DFT results

orthorhombic Hf2ZrTiO8 [C222]; hybrid DFT (HSE06) (remark: doubtful: it includes the strain energy of another functional's geometry); formation energy referenced to the I-4m2 phases of HfZrO4 and HfTiO4: 5.007 meV per atom